Computed values

Cd₃MgS₃Se [R3m], using the MgZn₃S₃Se cell parameters by GGA-PBE => directionally averaged hole effective mass (harmonic mean) 0.389 m0
cesium strontium iodide CsSrI₃ [Cm] by DFT-LDA (remark: doubtful) => directionally averaged hole effective mass (harmonic mean) 1.162 m0
GeSi₂ [P-3m1], +1% (0001) biaxial strain by GFN1-xTB (tight binding) => directionally averaged hole effective mass (harmonic mean) 0.303 m0, ΔE vs. the undeformed cell 2.286 meV per atom, average in-plane stress (tensile positive) 1.587 GPa
GeO₂ [C222₁], +2% (001) biaxial strain by GGA-PBEsol (remark: doubtful) => directionally averaged hole effective mass (harmonic mean) 4.375 m0
Ta₃SbO₁₀ [Pmm2], [001] axis strained uniaxially by -1.2% by optB88-vdW => directionally averaged hole effective mass (harmonic mean) 1.905 m0
YNbO4 [I-4m2], +2% uniaxial strain along [110], other dimensions held by GGA-PBEsol (remark: doubtful) => directionally averaged hole effective mass (harmonic mean) 2.829 m0
Zn₄MgS₄Se [R3m] by GGA-PBEsol => directionally averaged hole effective mass (harmonic mean) 0.412 m0
scandium aluminum oxide Sc₃AlO₆ [R3] by r²SCAN (remark: doubtful) => directionally averaged hole effective mass (harmonic mean) 1.359 m0